First-principles data

Task: estimate the r2SCAN result for cubic BAs in F-43m, No. 216 (in tension along [221], other stresses relaxed).
Answer: distance between the B-As neighbours that the load stretches most (at 0% tensile strain) 2.072 Å, distance between the B-As neighbours that the load stretches most (at 1% tensile strain) 2.087 Å, distance between the B-As neighbours that the load stretches most (at 2.5% tensile strain) 2.110 Å, distance between the B-As neighbours that the load stretches most (at 5% tensile strain) 2.150 Å, distance between the B-As neighbours that the load stretches most (at 7.5% tensile strain) 2.195 Å and distance between the B-As neighbours that the load stretches most (at 10% tensile strain) 2.245 Å